formula	symmetry	case	method	E<sub>strained</sub> − E<sub>unstrained</sub> [meV atom⁻¹]	direction-averaged in-plane stress σ<sub>ip</sub> (positive for tension) [GPa]
tetragonal K<sub>2</sub>NaScF<sub>6</sub>	P4/mmm, #123	(110) plane strained biaxially by -0.8%	PET-OMat-S (machine-learned potential)	0.621	-0.793